cubic RuPtZnAl [No. 216] / r2SCAN meta-GGA / density of states within about 0.2 eV of the Fermi level 0.276 states/eV per atom / mean Fermi velocity 8.319 10⁵ m/s
monoclinic Mg2Au9 (001) [No. 12], 6.2 Å film / r2SCAN meta-GGA / work function 4.9 eV
trigonal Hg2Zn2S3Te (11-20) [No. 156], 8.1 Å film / HSE06 hybrid DFT / calculated smallest direct gap 1.823 eV
tetragonal Y5GaAl4 [No. 123] / DFT-LDA (remark: doubtful: it includes the strain energy of another functional's geometry) / energy of formation -0.5 eV/atom
CoPt2 [I4/mmm], (110) surface, 3.8 Å film / LDA+SOC (remark: doubtful: it includes the strain energy of another functional's geometry) / surface energy 2.7 J/m2
rhombohedral CdBi2PbO6 [No. 146], oxygen-site hydrogen (site 1 of 2), 1 in 24 / HISS (remark: doubtful: the cells may differ in a second way, such as a distortion that only some of them made, so their differences needn't come from the stated change) / calculated widest gap near the Fermi level 1.319 eV / calculated gap between filled and empty levels 1.319 eV
tetragonal Ti2NiAl [No. 123], neutral hydrogen interstitial, 32-atom cell / PBEsol+DMFT / largest lasting moment of a d shell in the paramagnet 0.255 μB / largest instantaneous moment of a d shell 1.665 μB
PbBrI [Pnma], (100) surface, 8.7 Å film / rMS-RPBEl / electron affinity 2.9 eV
orthorhombic YScInN3 (010) [No. 59], 4.7 Å film / r2SCAN meta-GGA / surface energy 1.0 J/m2
tetragonal SrPtGa6 [No. 123], neutral platinum-site vacancy, 32-atom cell, from the pure elements / DFT (PBEsol) / defect formation energy 2.7 eV
Fe3O4 [I41/amd], Sn substituting for Fe (4-fold site), 1 in 12 / r2SCAN meta-GGA / density of states within about 0.4 eV of the Fermi level 0.467 states/eV per atom / spin polarisation near the Fermi level -99.96 % / net spin moment of the cell 50 μB / largest spin moment on one atom 3.898 μB
tetragonal Ni2C [No. 140] / BEEF-vdW / volume 9 Å³/atom
hexagonal Zr3Ir2PdAl3 [No. 189] / MACE-MPA-0 (machine-learned potential) / elastic constant C44 90.05 GPa / Poisson's ratio (Hill average) 0.364 / longitudinal speed of sound in a polycrystal 5.008 km/s / transverse speed of sound in a polycrystal 2.313 km/s / elastic Debye temperature 299.1 K
rhombohedral WB2 [No. 166] / BLYP / density of states within about 0.4 eV of the Fermi level 0.280 states/eV per atom
Ba2YS3, thin film exposing the (010) face, about 13 Å thick (on the ordered crystal's own axes), with O for the outermost S / r2SCAN meta-GGA / work function 2.4 eV
tetragonal Zr2TiSi2 [No. 127], titanium-site vanadium, 1 in 6 / DFT-LDA / density of states within about 0.4 eV of the Fermi level 0.837 states/eV per atom
monoclinic ZnCdSe4 [No. 14] / DFT (PBEsol) / hole mass (harmonic mean over directions) 0.359 m_e / shear modulus (Hill average) 24.18 GPa / Young's modulus (Hill average) 64.39 GPa / highest zone-centre vibration of the computed cell 261.2 cm⁻¹ / energy of mixing from CdSe2 and ZnSe2 in the Pa-3 structure 3.544 meV/atom / Poisson's ratio (Hill average) 0.332
monoclinic HfFe6Zn6 [No. 12] / r2SCAN meta-GGA / lattice constant a 9.783 Å / lattice constant b 8.563 Å / lattice constant c 4.840 Å
Hf5Zn [Cmmm], (010) surface, 12.9 Å film / r2SCAN+SOC / density of states within about 0.2 eV of the Fermi level 1.277 states/eV per atom
Cs2PaF7 [C2/c], (001) surface, 13.9 Å film / r2SCAN meta-GGA / electron affinity 3.6 eV
cubic BaSrPdAg (110) [No. 216], 8.1 Å film / DFT-LDA / work function 2.7 eV
tetragonal Cs2TlVSe4 [No. 121] / optPBE-vdW (remark: doubtful) / hole mass (harmonic mean over directions) 1.595 m_e
rhombohedral Ga2Al3PAs4 (11-20) [No. 160], 4.0 Å film / r2SCAN meta-GGA / ionization energy 5.8 eV
trigonal CsInVCl6 (11-20) [No. 149], 9.8 Å film / DFT (PBEsol) (remark: not the ground state; doubtful: the cells may differ in a second way, such as a distortion that only some of them made, so their differences needn't come from the stated change) / work function 4.5 eV
cubic HfTiMoCo [No. 216] / MACE-MPA-0 (machine-learned potential) / shear modulus (Hill average) 69.30 GPa / Young's modulus (Hill average) 181.4 GPa / elastic constant C11 286.8 GPa / elastic constant C12 93.63 GPa / elastic constant C44 55.36 GPa / Poisson's ratio (Hill average) 0.309
cubic PdTl2Cl6 [No. 225] / optB88-vdW / lowest optical phonon at the zone centre (negative if imaginary) 34.56 cm⁻¹
delta-SrSiO3 / mBEEF (remark: doubtful: it includes the strain energy of another functional's geometry) / energy of formation -3.3 eV/atom; vs observed: SrSiO3 (C2/c): formation enthalpy = -390.6 kcal/mol
monoclinic MgAu3Zn4 [No. 12] / r2SCAN meta-GGA / density of states within about 0.2 eV of the Fermi level 0.218 states/eV per atom
orthorhombic Ti5NbIr6 [No. 71], neutral titanium-site vacancy (next to 8 Ir, 2 Nb and 2 Ti), 24-atom cell, from the pure elements / r2SCAN+SOC (remark: doubtful: it includes the strain energy of another functional's geometry) / defect formation energy 3.2 eV
CaTi2N3 [Immm], (100) surface, 9.9 Å film / r2SCAN meta-GGA / surface energy 1.8 J/m2
trigonal BaFeTeO6 [No. 149] / DFT (PBEsol) / largest spin moment on one atom 1.629 μB
tetragonal Y3Pd12Ag [No. 123] / MS-B86bl / density of states within about 0.4 eV of the Fermi level 0.732 states/eV per atom